Simulation summary

## orthorhombic Pd4Pt2Ge3 (Amm2, orthorhombic)
PET-OMat-S (machine-learned potential) results
remark: doubtful: the cell and its end members may not have kept one structure
mixing energy relative to Pt2Ge and Pd2Ge in the P-62m structure: -33.60 meV/atom